Relaxed structures from a DFT study of a Si dangling bond (backed by three Si, a model of the Pb1 centre) near the interface of Si4O5N2 on Si(001)

They can include metastable forms and reference structures, such as a clean host or a free molecule. Learned potentials proposed many of the starting structures, and made any amorphous part.

A reaction's end (FH5N22O54Si154), relaxed in r2SCAN:
236
Lattice="11.5491 0 0 0 11.5491 0 -0.5436 -0.5228 28.8671" pbc="T T T"
O 11.005 7.292 0.125
O 0.412 11.425 0.3
O 3.311 11.372 0.338
Si 9.31 3.842 0.51
Si 2.252 4.127 0.491
Si 10.318 11.465 0.498
O 5.119 6.022 0.621
Si 4.951 11.284 0.628
Si 4.617 7.548 0.682
Si 5.126 3.255 0.786
Si 9.56 7.464 0.979
Si 1.859 0.015 1.115
Si 2.421 7.628 1.554
O 5.723 8.111 1.736
Si 9.588 1.823 1.81
Si 9.578 9.601 1.943
Si 5.47 5.194 2.033
Si 5.478 1.473 2.146
Si 1.859 2.085 2.128
Si 9.426 5.523 2.189
Si 5.584 9.68 2.251
Si 1.77 5.566 2.354
Si 1.737 9.62 2.386
Si 7.593 1.74 3.247
Si 11.41 1.888 3.386
Si 7.418 5.601 3.382
Si 7.645 9.665 3.388
Si 3.647 1.719 3.593
Si 3.74 5.546 3.621
Si 11.325 5.57 3.574
Si 11.3 9.497 3.56
Si 3.721 9.506 3.688
Si 7.508 3.657 4.73
Si 7.511 7.611 4.69
Si 11.349 -0.05 4.797
Si 7.59 -0.047 4.809
Si 11.357 3.668 4.915
Si 3.728 7.512 4.929
Si 11.337 7.542 4.869
Si 3.717 3.627 4.96
Si 3.623 11.427 5.003
Si 9.467 -0.083 6.207
Si 5.667 3.665 6.232
Si 9.396 3.692 6.198
Si 1.738 7.541 6.209
Si 5.676 7.573 6.209
Si 9.387 7.559 6.17
Si 1.668 11.428 6.245
Si 5.647 11.416 6.189
Si 1.748 3.679 6.257
Si 1.71 9.484 7.548
Si 9.431 9.504 7.531
Si 5.626 1.75 7.589
Si 1.73 1.771 7.618
Si 9.437 1.794 7.604
Si 1.747 5.628 7.591
Si 5.655 5.628 7.559
Si 9.414 5.637 7.553
Si 5.63 9.5 7.563
Si 3.683 1.753 8.925
Si 3.702 5.638 8.922
Si 11.352 5.636 8.934
Si 3.654 9.503 8.875
Si 7.536 9.509 8.935
Si 11.354 9.491 8.912
Si 7.522 1.746 8.964
Si 11.366 1.775 8.964
Si 7.532 5.635 8.963
Si -0.176 -0.159 10.323
Si 3.661 -0.165 10.292
Si -0.175 3.696 10.296
Si 3.686 3.68 10.263
Si 7.512 3.681 10.281
Si -0.177 7.592 10.279
Si 3.661 7.603 10.258
Si 7.528 7.59 10.29
Si 7.52 -0.156 10.352
Si 9.433 3.643 11.616
Si 1.771 3.662 11.637
Si 5.593 3.689 11.637
Si 9.46 7.611 11.635
Si 5.58 7.667 11.618
Si 1.764 -0.168 11.693
Si 5.558 -0.157 11.68
Si 9.458 -0.152 11.698
Si 1.747 7.565 11.657
Si 9.475 5.614 12.841
Si 5.532 5.7 12.852
Si 5.558 1.764 13.025
Si 1.753 5.59 12.963
Si 1.744 1.76 13.063
Si 9.441 1.766 13.063
Si 1.801 9.466 13.085
Si 5.61 9.526 13.123
Si 9.446 9.496 13.085
Si 7.511 5.778 14.044
Si -0.219 5.438 14.247
Si 3.689 5.676 14.312
Si -0.187 1.713 14.445
Si 7.476 1.727 14.386
Si 3.67 1.817 14.443
Si -0.155 9.421 14.406
Si 3.707 9.462 14.535
Si 7.552 9.629 14.522
Si 7.322 3.861 15.287
Si -0.133 7.362 15.527
Si 7.522 7.551 15.593
Si -0.19 -0.234 15.814
Si 3.731 -0.097 15.82
Si -0.268 3.616 15.838
Si 3.606 3.811 15.752
Si 3.727 7.475 15.876
Si 7.618 -0.01 16.062
Si 9.06 3.858 16.748
Si 5.618 4.448 16.804
Si 9.478 7.082 16.774
Si 1.677 6.877 16.924
Si 1.743 0.185 17.024
H 1.725 1.684 17.03
Si 5.771 6.801 16.95
Si 1.697 4.373 17.068
Si 5.576 -0.039 17.315
N 9.271 5.428 17.41
Si 9.675 -0.038 17.483
O 8.299 2.757 17.779
O 1.361 7.847 18.219
O 5.359 10.112 18.212
N 5.645 1.347 18.43
O 6.04 3.957 18.35
N 9.758 7.631 18.413
O 10.235 1.114 18.542
O 6.267 6.979 18.509
O 9.46 10.232 18.46
Si 6.898 2.6 18.61
O 1.977 3.711 18.552
Si 9.682 6.004 18.947
Si 1.838 -0.05 19.356
O 11.116 5.435 19.448
Si 9.373 8.933 19.42
N 3.553 -0.103 19.613
O 3.408 8.666 19.558
Si 4.42 9.94 19.553
Si 1.798 8.375 19.677
Si 4.534 1.322 19.793
Si 7.12 7.062 19.89
Si 10.861 1.32 20.046
N 1.038 1.488 19.953
Si 1.915 3.04 20.034
N 7.786 8.663 20.016
N 1.173 9.99 20.03
O 7.401 2.318 20.112
N 8.465 5.921 20.123
N 3.478 2.526 20.573
O 1.343 7.102 20.666
O 7.554 -0.303 20.807
Si 0.426 5.704 20.805
O 10.363 9.02 20.755
O 5.402 9.706 20.816
O 10.605 -0.01 20.923
O 10.139 2.5 20.899
H 6.124 6.836 20.938
O 1.314 4.302 20.97
Si 7.007 9.745 21.072
Si 7.044 1.184 21.238
Si -0.105 10.183 21.169
N 5.363 1.156 21.342
Si 8.995 5.651 21.732
N 10.73 5.887 22.012
H 2.89 0.524 22.08
Si 3.875 1.608 22.074
O 8.616 4.159 22.227
Si 9.248 2.676 22.269
O 7.992 1.653 22.46
O 8.077 6.699 22.562
O 7.308 9.277 22.607
O 0.568 10.327 22.643
Si 7.217 7.827 23.328
O 5.628 7.444 23.382
O 3.959 2.029 23.646
O 10.172 2.458 23.565
H 1.415 4.997 23.618
Si 10.947 6.2 23.697
O 10.733 7.786 24.029
Si 1.024 10.858 24.132
O 2.527 -0.094 24.35
N 0.872 5.55 24.267
H 7.083 4.38 24.362
O 3.212 8.062 24.363
O 9.648 5.556 24.451
O 0.045 0.514 24.555
Si 4.702 7.512 24.709
Si 3.594 1.008 24.904
Si 10.514 1.647 24.917
N 7.821 7.764 24.931
N 0.875 9.462 25.105
N 7.122 4.966 25.184
Si 8.388 6.106 25.316
Si 10.887 8.771 25.313
O 4.931 0.242 25.407
O 4.614 6.03 25.394
O 9.782 9.936 25.423
O 9.223 0.934 25.596
Si 2.18 8.482 25.568
Si 1.352 5.547 25.93
N 5.364 8.619 25.852
O -0.433 2.708 25.96
N 7.274 10.557 26.037
O 3.058 1.903 26.133
Si 7.047 8.839 26.056
O 2.463 4.399 26.22
Si 5.749 5.153 26.186
Si 8.902 11.033 26.241
O 1.827 7.064 26.29
O 2.938 9.42 26.636
Si 5.932 -0.081 26.658
O 10.886 7.934 26.69
N 5.108 3.672 26.767
Si 3.408 3.285 26.946
N -0.069 5.252 26.861
N 8.867 6.191 26.941
Si 4.416 9.113 27.182
O 6.491 1.301 27.303
Si -0.443 3.63 27.278
Si 10.471 6.523 27.376
O 6.297 6.039 27.453
O 7.434 8.393 27.579
O 9.234 11.027 27.834
Si 6.049 2.748 27.933
N 5.092 10.538 27.889
Si 7.64 6.809 27.964
O 9.736 3.545 28.104
O 4.224 7.881 28.21
O 0.613 3.01 28.314
O 7.347 3.465 28.578
F 1.913 5.176 28.646
N 3.173 2.997 28.661

A reaction's end (FH5N22O54Si154), relaxed in r2SCAN:
236
Lattice="11.5491 0 0 0 11.5491 0 -0.5436 -0.5228 28.8671" pbc="T T T"
O 10.891 7.246 0.165
O 3.3 11.337 0.344
O 0.401 11.361 0.317
Si 2.23 3.175 0.414
Si 10.305 11.416 0.501
Si 9.335 3.83 0.589
O 4.967 6.038 0.594
Si 4.946 11.241 0.631
Si 4.437 7.581 0.68
Si 2.115 7.746 0.744
Si 5.233 3.293 0.812
F 1.711 4.685 1.034
Si 9.457 7.444 1.004
Si 1.843 11.312 1.154
Si 9.552 1.784 1.823
O 5.498 8.051 1.853
Si 5.4 5.273 2.013
Si 9.557 9.579 1.96
Si 5.508 1.465 2.124
Si 9.357 5.53 2.242
Si 1.841 1.791 2.251
Si 1.783 6.099 2.298
Si 5.521 9.642 2.294
Si 1.837 9.384 2.374
Si 7.585 1.73 3.279
Si 11.344 1.908 3.408
Si 7.348 5.621 3.402
Si 7.611 9.655 3.383
Si 11.344 5.673 3.51
Si 11.354 9.495 3.509
Si 3.724 1.755 3.622
Si 3.661 5.598 3.579
Si 3.679 9.592 3.752
Si 7.483 3.672 4.732
Si 7.483 7.623 4.71
Si 7.578 -0.063 4.82
Si 11.368 -0.061 4.78
Si 3.695 3.698 4.941
Si 11.386 3.754 4.862
Si 3.701 7.562 4.921
Si 11.311 7.59 4.885
Si 3.645 -0.07 5.052
Si 5.657 -0.097 6.23
Si 9.476 -0.078 6.191
Si 5.644 3.686 6.232
Si 9.409 3.732 6.159
Si 1.724 7.569 6.214
Si 5.644 7.587 6.215
Si 9.367 7.577 6.181
Si 1.669 -0.083 6.254
Si 1.741 3.704 6.254
Si 1.704 9.512 7.549
Si 9.426 9.523 7.536
Si 1.718 1.802 7.625
Si 5.629 1.785 7.61
Si 9.448 1.822 7.57
Si 5.645 5.645 7.564
Si 1.739 5.653 7.591
Si 9.411 5.653 7.552
Si 5.616 9.515 7.57
Si 3.677 1.774 8.93
Si 3.694 5.653 8.925
Si 11.347 5.651 8.935
Si 3.644 9.522 8.883
Si 7.528 9.529 8.935
Si 11.35 9.512 8.914
Si 7.538 1.783 8.957
Si 11.356 1.8 8.965
Si 7.528 5.648 8.962
Si -0.182 -0.138 10.323
Si 3.656 -0.145 10.296
Si 7.52 -0.129 10.343
Si -0.18 3.715 10.303
Si 3.682 3.697 10.269
Si 7.519 3.703 10.29
Si -0.177 7.608 10.277
Si 3.657 7.617 10.259
Si 7.528 7.606 10.286
Si 1.768 3.675 11.643
Si 5.593 3.704 11.64
Si 9.434 3.663 11.629
Si 9.46 7.624 11.633
Si 5.579 7.679 11.615
Si 1.759 -0.152 11.695
Si 5.559 -0.137 11.677
Si 9.453 -0.135 11.697
Si 1.745 7.576 11.658
Si 9.478 5.633 12.85
Si 5.533 5.716 12.856
Si 5.557 1.778 13.03
Si 1.753 5.605 12.968
Si 1.743 1.772 13.067
Si 9.441 1.779 13.067
Si 1.801 9.476 13.082
Si 5.612 9.539 13.117
Si 9.446 9.508 13.081
Si 7.513 5.793 14.05
Si -0.216 5.452 14.255
Si 3.69 5.689 14.317
Si -0.185 1.721 14.449
Si 7.477 1.739 14.389
Si 3.669 1.826 14.448
Si -0.154 9.428 14.4
Si 3.709 9.469 14.532
Si 7.554 9.634 14.519
Si 7.325 3.874 15.29
Si -0.128 7.376 15.534
Si 7.526 7.562 15.603
Si -0.188 -0.232 15.809
Si 3.728 -0.094 15.822
Si -0.265 3.625 15.84
Si 3.607 3.822 15.754
Si 3.73 7.487 15.885
Si 7.619 -0.009 16.056
Si 9.067 3.868 16.748
Si 5.62 4.455 16.805
Si 9.486 7.093 16.784
Si 1.678 6.893 16.938
Si 1.74 0.172 17.032
Si 5.777 6.807 16.958
H 1.724 1.67 17.054
Si 1.699 4.385 17.07
Si 5.579 -0.046 17.307
N 9.287 5.435 17.416
Si 9.676 -0.047 17.473
O 8.305 2.763 17.774
O 1.357 7.856 18.24
O 5.368 10.107 18.211
N 5.648 1.345 18.416
O 6.042 3.955 18.35
N 9.776 7.635 18.425
O 10.246 1.112 18.519
O 6.281 6.968 18.518
O 9.462 10.232 18.464
Si 6.902 2.598 18.599
O 1.979 3.713 18.551
Si 9.706 6.005 18.952
Si 1.841 -0.061 19.367
Si 9.382 8.935 19.43
O 11.139 5.44 19.459
N 3.559 -0.11 19.605
O 3.412 8.664 19.562
Si 4.429 9.933 19.552
Si 1.804 8.374 19.699
Si 4.539 1.315 19.776
N 1.045 1.485 19.949
Si 7.139 7.047 19.895
Si 10.867 1.322 20.022
Si 1.924 3.034 20.027
N 7.797 8.651 20.022
O 7.405 2.304 20.099
N 8.49 5.911 20.129
N 1.186 9.989 20.078
N 3.487 2.518 20.561
O 1.36 7.096 20.686
O 7.561 -0.32 20.808
Si 0.45 5.694 20.819
O 10.364 9.031 20.773
O 5.408 9.694 20.817
O 10.602 0.001 20.908
O 10.132 2.509 20.853
H 6.146 6.815 20.945
O 1.33 4.288 20.976
Si 7.013 9.729 21.078
Si 7.046 1.169 21.224
Si -0.112 10.198 21.195
N 5.367 1.139 21.325
Si 9.021 5.634 21.737
N 10.757 5.858 22.032
H 2.89 0.514 22.069
Si 3.881 1.593 22.054
Si 9.253 2.655 22.233
O 8.635 4.144 22.234
O 7.991 1.645 22.443
O 8.103 6.682 22.564
O 7.316 9.257 22.612
O 0.507 10.378 22.695
Si 7.234 7.803 23.328
O 5.645 7.418 23.378
O 10.209 2.373 23.494
O 3.976 2.013 23.625
H 1.273 4.724 23.742
Si 10.974 6.152 23.72
O 10.809 7.739 24.06
Si 1.008 10.875 24.184
O 2.529 -0.103 24.349
H 7.074 4.388 24.317
N 0.874 5.453 24.319
O 3.229 8.073 24.353
O 9.662 5.524 24.46
O 0.083 0.553 24.688
Si 4.711 7.5 24.699
Si 3.605 0.998 24.883
Si 10.462 1.64 24.907
N 7.845 7.733 24.929
N 0.883 9.464 25.143
N 7.121 4.944 25.16
Si 8.4 6.069 25.321
O 4.933 0.239 25.41
O 4.61 6.01 25.376
Si 10.913 8.725 25.351
O 9.181 0.879 25.54
O 9.796 9.883 25.455
Si 2.202 8.482 25.566
N 5.383 8.599 25.839
O 10.847 2.824 25.923
Si 1.367 5.527 25.977
Si 7.064 8.809 26.046
N 7.275 10.528 26.04
O 3.049 1.931 26.077
Si 5.75 5.136 26.162
O 1.823 7.054 26.24
Si 8.901 10.995 26.24
O 2.507 4.444 26.375
Si 5.936 -0.101 26.66
O 10.889 7.854 26.707
O 2.966 9.367 26.669
N 5.134 3.649 26.773
Si 3.449 3.254 26.947
N 0.03 5.197 27.024
N 8.879 6.111 26.95
Si 4.459 9.083 27.193
O 6.493 1.281 27.305
Si -0.387 3.553 27.315
O 6.297 5.998 27.436
Si 10.476 6.46 27.435
O 7.471 8.352 27.556
O 9.242 11.04 27.831
Si 6.131 2.752 27.918
N 5.097 10.534 27.889
O 0.764 2.598 27.965
Si 7.633 6.766 27.951
O 4.403 7.89 28.255
O 7.521 3.422 28.418
O 10.03 3.543 28.446
N 3.238 2.862 28.652

A reaction's end (FH5N22O54Si154), relaxed in r2SCAN:
236
Lattice="11.5491 0 0 0 11.5491 0 -0.5436 -0.5228 28.8671" pbc="T T T"
O 10.877 7.286 0.144
O 0.428 11.491 0.219
O 3.29 11.427 0.28
Si 9.288 3.867 0.542
Si 10.317 11.456 0.484
O 5.079 6.058 0.592
Si 4.949 11.288 0.619
Si 2.196 3.815 0.664
Si 4.481 7.573 0.653
Si 2.151 7.709 0.689
Si 5.17 3.329 0.813
Si 1.859 0.314 0.895
Si 9.445 7.454 0.99
Si 9.561 1.811 1.794
O 5.516 8.078 1.831
Si 5.456 5.278 2.022
Si 1.835 5.765 1.994
Si 9.609 9.572 1.962
Si 5.489 1.492 2.11
Si 1.85 2.131 2.247
Si 9.392 5.525 2.22
F 1.788 10.778 2.163
Si 5.516 9.656 2.289
Si 1.898 8.958 2.564
Si 7.586 1.721 3.253
Si 11.356 1.847 3.397
Si 7.393 5.6 3.398
Si 11.434 5.556 3.399
Si 7.632 9.649 3.367
Si 3.648 5.552 3.512
Si 3.703 1.71 3.614
Si 11.351 9.332 3.564
Si 3.752 9.474 3.837
Si 7.499 3.649 4.726
Si 7.507 7.597 4.698
Si 7.586 -0.076 4.802
Si 11.389 3.695 4.842
Si 11.396 11.397 4.752
Si 3.714 3.667 4.914
Si 11.331 7.415 4.878
Si 3.739 7.433 4.954
Si 3.63 11.425 5.041
Si 1.754 3.663 6.229
Si 5.655 3.655 6.22
Si 9.422 3.692 6.152
Si 1.74 7.498 6.216
Si 5.683 7.521 6.228
Si 9.384 7.499 6.173
Si 5.657 11.419 6.206
Si 9.495 11.423 6.163
Si 1.669 11.417 6.258
Si 1.712 9.455 7.54
Si 9.448 9.469 7.508
Si 5.637 1.749 7.594
Si 1.728 1.766 7.612
Si 9.468 1.773 7.552
Si 1.75 5.595 7.597
Si 5.671 5.593 7.581
Si 9.412 5.597 7.564
Si 5.625 9.475 7.551
Si 3.687 1.738 8.919
Si 7.551 1.739 8.938
Si 3.708 5.611 8.927
Si 11.356 5.61 8.937
Si 3.655 9.482 8.872
Si 7.544 9.483 8.912
Si 11.359 9.472 8.906
Si 11.368 1.766 8.956
Si 7.542 5.596 8.983
Si -0.171 -0.173 10.313
Si 3.664 -0.181 10.284
Si 7.532 -0.171 10.326
Si 7.531 3.648 10.294
Si -0.173 3.676 10.303
Si 3.692 3.657 10.268
Si -0.171 7.573 10.275
Si 3.666 7.582 10.256
Si 7.537 7.571 10.283
Si 1.775 3.644 11.64
Si 9.444 3.625 11.632
Si 5.603 3.665 11.639
Si 5.588 7.65 11.613
Si 9.467 7.597 11.634
Si 1.767 -0.18 11.688
Si 5.569 -0.17 11.665
Si 9.462 -0.165 11.689
Si 1.752 7.55 11.657
Si 9.483 5.603 12.846
Si 5.542 5.683 12.849
Si 5.565 1.744 13.028
Si 1.758 5.577 12.963
Si 1.749 1.744 13.065
Si 9.448 1.746 13.069
Si 1.806 9.454 13.082
Si 5.619 9.515 13.114
Si 9.453 9.486 13.082
Si 7.519 5.766 14.046
Si -0.211 5.43 14.253
Si 3.696 5.664 14.31
Si 7.482 1.714 14.391
Si 3.675 1.803 14.445
Si -0.148 9.414 14.406
Si -0.179 1.7 14.451
Si 3.716 9.454 14.531
Si 7.559 9.62 14.52
Si 7.329 3.851 15.291
Si -0.124 7.356 15.531
Si 7.53 7.543 15.592
Si -0.181 -0.244 15.82
Si 3.737 -0.107 15.826
Si -0.263 3.607 15.843
Si 3.611 3.801 15.753
Si 3.733 7.467 15.873
Si 7.622 -0.02 16.069
Si 9.065 3.853 16.756
Si 5.622 4.441 16.803
Si 9.487 7.079 16.778
Si 5.778 6.795 16.948
Si 1.685 6.875 16.932
Si 1.749 0.171 17.035
H 1.734 1.67 17.044
Si 1.702 4.367 17.073
Si 5.58 -0.044 17.324
N 9.282 5.424 17.415
Si 9.683 -0.041 17.487
O 8.301 2.756 17.79
O 1.37 7.843 18.23
O 5.357 10.107 18.219
N 5.65 1.341 18.445
O 6.038 3.953 18.352
N 9.771 7.63 18.418
O 10.24 1.116 18.545
O 6.276 6.976 18.507
O 9.477 10.231 18.47
Si 6.899 2.599 18.618
O 1.98 3.707 18.559
Si 9.692 6.002 18.951
Si 1.841 -0.056 19.37
Si 9.384 8.931 19.427
O 11.123 5.434 19.461
N 3.556 -0.105 19.629
O 3.41 8.664 19.573
Si 4.422 9.937 19.562
Si 1.801 8.371 19.691
Si 4.537 1.318 19.808
Si 7.127 7.064 19.887
Si 10.863 1.32 20.05
N 1.041 1.485 19.963
Si 1.917 3.037 20.04
N 7.793 8.666 20.013
O 7.399 2.328 20.125
N 8.472 5.923 20.124
N 1.178 9.987 20.055
N 3.48 2.525 20.582
O 1.347 7.098 20.68
O 7.554 -0.295 20.801
Si 0.433 5.699 20.819
O 10.367 9.02 20.77
O 5.409 9.705 20.821
O 10.6 -0.009 20.924
O 10.143 2.501 20.906
H 6.131 6.839 20.934
O 1.315 4.293 20.981
Si 7.014 9.75 21.068
Si 7.045 1.188 21.247
Si -0.106 10.188 21.187
N 5.365 1.161 21.362
Si 8.998 5.652 21.733
N 10.734 5.879 22.025
H 2.899 0.528 22.104
Si 3.875 1.62 22.088
O 8.61 4.162 22.225
Si 9.247 2.681 22.272
O 7.999 1.65 22.468
O 8.079 6.702 22.556
O 7.321 9.286 22.602
O 0.551 10.363 22.67
Si 7.218 7.834 23.316
O 5.626 7.459 23.363
O 10.167 2.482 23.576
O 3.936 2.069 23.657
H 1.252 4.762 23.726
Si 10.948 6.188 23.711
O 10.791 7.776 24.056
Si 1.009 10.9 24.158
H 7.053 4.412 24.316
N 0.853 5.496 24.296
O 3.212 8.124 24.346
O 2.512 -0.05 24.381
O 9.635 5.562 24.453
O 0.045 0.565 24.594
Si 4.694 7.543 24.685
Si 3.572 1.062 24.926
Si 10.498 1.688 24.94
N 7.825 7.773 24.915
N 0.87 9.51 25.14
N 7.092 4.977 25.153
Si 8.369 6.108 25.31
Si 10.893 8.781 25.333
O 4.909 0.299 25.428
O 4.584 6.055 25.363
O 9.779 9.947 25.408
O 9.22 0.955 25.619
Si 2.187 8.527 25.562
N 5.371 8.649 25.817
O -0.481 2.777 25.978
Si 1.33 5.579 25.955
Si 7.052 8.857 26.029
N 7.267 10.582 26.018
O 3.017 1.968 26.15
Si 5.716 5.169 26.153
O 1.792 7.102 26.224
Si 8.896 11.04 26.232
O 2.454 4.491 26.373
Si 5.93 -0.053 26.656
O 10.85 7.945 26.709
O 2.958 9.398 26.674
N 5.082 3.694 26.774
N 8.845 6.177 26.934
Si 3.387 3.323 27.005
N -0.03 5.282 26.973
Si 4.457 9.116 27.182
O 6.49 1.327 27.304
Si -0.413 3.648 27.331
O 6.272 6.05 27.409
Si 10.437 6.538 27.409
O 7.442 8.405 27.547
O 9.22 11.002 27.828
Si 6.054 2.78 27.921
Si 7.601 6.816 27.939
N 5.1 10.564 27.884
O 9.82 3.577 28.23
O 4.417 7.918 28.238
O 0.69 2.937 28.262
O 7.385 3.484 28.509
N 3.166 3.062 28.723

A reaction's end (FH5N22O54Si154), relaxed in HSE06:
236
Lattice="11.5491 0 0 0 11.5491 0 -0.5436 -0.5228 28.8671" pbc="T T T"
O 11.002 7.286 0.124
O 0.404 11.423 0.326
O 3.303 11.365 0.357
Si 9.31 3.83 0.523
Si 2.256 4.161 0.483
Si 10.313 11.462 0.519
O 5.124 6.032 0.647
Si 4.942 11.282 0.636
Si 4.627 7.556 0.71
Si 5.114 3.267 0.792
Si 9.561 7.459 0.976
Si 1.854 0.017 1.131
Si 2.438 7.621 1.606
Si 9.59 1.818 1.832
O 5.736 8.12 1.752
Si 9.579 9.594 1.955
Si 5.469 1.478 2.146
Si 1.862 2.092 2.135
Si 5.468 5.195 2.051
Si 9.422 5.52 2.193
Si 5.583 9.685 2.267
Si 1.78 5.543 2.376
Si 1.733 9.622 2.401
Si 7.588 1.737 3.252
Si 11.416 1.881 3.397
Si 7.42 5.597 3.396
Si 7.646 9.665 3.399
Si 3.644 1.709 3.602
Si 3.744 5.531 3.642
Si 11.323 5.559 3.579
Si 11.297 9.49 3.574
Si 3.718 9.5 3.699
Si 7.509 3.651 4.738
Si 7.512 7.609 4.698
Si 11.349 -0.055 4.805
Si 7.592 -0.047 4.817
Si 11.358 3.661 4.923
Si 3.727 7.504 4.937
Si 11.339 7.532 4.875
Si 3.723 3.612 4.974
Si 3.626 11.42 5.013
Si 9.468 -0.085 6.213
Si 5.673 3.658 6.243
Si 9.397 3.687 6.204
Si 1.739 7.535 6.215
Si 5.677 7.569 6.215
Si 9.389 7.553 6.175
Si 5.65 11.413 6.196
Si 1.75 3.675 6.263
Si 1.669 11.423 6.25
Si 9.433 9.5 7.532
Si 5.631 1.743 7.598
Si 1.732 1.766 7.621
Si 9.44 1.79 7.61
Si 1.75 5.624 7.596
Si 5.657 5.624 7.563
Si 9.416 5.633 7.557
Si 1.711 9.48 7.551
Si 5.632 9.496 7.567
Si 3.685 1.749 8.927
Si 3.705 5.636 8.925
Si 11.354 5.634 8.936
Si 3.655 9.501 8.876
Si 7.539 9.505 8.936
Si 11.356 9.489 8.913
Si 7.526 1.742 8.969
Si 11.369 1.772 8.967
Si 7.534 5.632 8.965
Si -0.174 -0.162 10.324
Si 3.663 -0.167 10.293
Si -0.171 3.694 10.296
Si 3.688 3.677 10.261
Si 7.516 3.679 10.281
Si -0.175 7.59 10.278
Si 3.663 7.602 10.258
Si 7.531 7.588 10.29
Si 7.523 -0.16 10.354
Si 9.437 3.642 11.614
Si 1.774 3.662 11.635
Si 5.596 3.686 11.633
Si 9.463 7.612 11.634
Si 5.582 7.667 11.615
Si 1.765 -0.168 11.693
Si 5.56 -0.16 11.678
Si 9.461 -0.153 11.698
Si 1.748 7.566 11.655
Si 9.48 5.615 12.835
Si 5.534 5.698 12.842
Si 5.561 1.763 13.021
Si 1.756 5.592 12.959
Si 1.746 1.762 13.059
Si 9.444 1.767 13.059
Si 1.802 9.465 13.083
Si 5.612 9.524 13.12
Si 9.448 9.495 13.084
Si 7.513 5.779 14.029
Si -0.215 5.442 14.241
Si 3.695 5.675 14.302
Si -0.184 1.718 14.439
Si 7.479 1.728 14.38
Si 3.672 1.818 14.436
Si -0.153 9.423 14.404
Si 3.709 9.46 14.53
Si 7.554 9.63 14.519
Si 7.326 3.866 15.275
Si -0.129 7.362 15.525
Si 7.525 7.545 15.578
Si 3.609 3.813 15.74
Si -0.189 -0.226 15.805
Si 3.728 -0.096 15.811
Si -0.268 3.623 15.829
Si 3.736 7.469 15.864
Si 7.615 -0.006 16.056
Si 9.06 3.864 16.74
Si 5.621 4.45 16.787
Si 9.477 7.077 16.766
Si 5.781 6.799 16.941
Si 1.688 6.873 16.912
Si 1.742 0.202 17.012
H 1.725 1.702 16.997
Si 1.701 4.375 17.055
Si 5.568 -0.031 17.309
N 9.275 5.429 17.411
Si 9.674 -0.031 17.474
O 8.29 2.756 17.756
O 1.389 7.839 18.212
O 5.352 10.126 18.206
O 6.036 3.954 18.33
N 5.636 1.356 18.417
N 9.745 7.637 18.399
O 9.458 10.234 18.44
O 10.232 1.114 18.539
O 1.975 3.716 18.54
O 6.282 6.984 18.496
Si 6.893 2.601 18.592
Si 9.678 6.016 18.944
Si 1.838 -0.038 19.344
Si 9.373 8.943 19.407
O 11.112 5.457 19.45
Si 4.42 9.955 19.549
N 3.551 -0.09 19.602
O 3.414 8.679 19.56
Si 1.808 8.38 19.667
Si 4.53 1.334 19.781
N 1.038 1.498 19.939
Si 7.126 7.077 19.88
Si 10.864 1.32 20.039
Si 1.912 3.051 20.021
N 7.79 8.679 20.011
N 1.182 9.997 20.015
O 7.4 2.315 20.09
N 8.467 5.939 20.125
N 3.472 2.532 20.564
O 1.347 7.113 20.659
O 10.373 9.029 20.73
O 7.551 -0.295 20.823
Si 0.427 5.72 20.801
O 5.404 9.722 20.807
O 10.618 -0.011 20.91
O 10.142 2.486 20.907
H 6.125 6.856 20.926
O 1.312 4.315 20.954
Si 7.005 9.752 21.071
Si 7.039 1.195 21.226
Si -0.094 10.185 21.154
N 5.359 1.172 21.324
Si 9 5.663 21.731
N 10.733 5.907 22.011
H 2.893 0.524 22.069
Si 3.873 1.612 22.061
O 8.636 4.167 22.215
Si 9.246 2.678 22.269
O 7.975 1.676 22.449
O 8.067 6.697 22.563
O 7.297 9.271 22.601
O 0.572 10.332 22.633
Si 7.205 7.825 23.325
O 5.619 7.447 23.385
O 3.965 2.024 23.635
O 10.148 2.446 23.578
H 1.408 4.999 23.612
Si 10.944 6.206 23.698
O 10.734 7.787 24.047
Si 1.018 10.862 24.124
O 2.513 -0.074 24.342
N 0.862 5.542 24.265
H 7.09 4.375 24.371
O 9.639 5.565 24.44
O 3.215 8.059 24.366
O 0.029 0.506 24.552
Si 4.702 7.51 24.716
Si 3.593 1.014 24.896
Si 10.5 1.636 24.927
N 7.806 7.766 24.929
N 0.877 9.465 25.097
N 7.126 4.968 25.186
Si 8.385 6.115 25.309
Si 10.893 8.771 25.327
O 4.915 0.231 25.409
O 4.626 6.029 25.399
O 9.777 9.922 25.458
O 9.219 0.917 25.613
Si 2.178 8.477 25.564
Si 1.345 5.542 25.925
N 5.355 8.613 25.865
O -0.449 2.693 25.976
O 3.072 1.919 26.123
Si 7.038 8.836 26.062
N 7.265 10.553 26.053
O 2.462 4.406 26.223
Si 5.758 5.154 26.19
O 1.82 7.059 26.273
Si 8.894 11.023 26.266
O 2.93 9.403 26.643
Si 5.914 -0.09 26.662
O 10.906 7.931 26.7
N 5.114 3.677 26.774
Si 3.413 3.296 26.944
N -0.075 5.246 26.856
N 8.873 6.204 26.931
Si 4.405 9.104 27.194
O 6.458 1.294 27.308
Si -0.45 3.627 27.285
Si 10.475 6.523 27.376
O 6.31 6.03 27.46
O 7.431 8.388 27.579
Si 6.04 2.743 27.94
N 5.077 10.531 27.896
O 9.223 11.023 27.858
Si 7.649 6.809 27.958
O 9.739 3.549 28.125
O 4.21 7.887 28.237
O 0.613 3.028 28.324
O 7.349 3.427 28.591
N 3.171 3.023 28.659
F 1.898 5.208 28.659
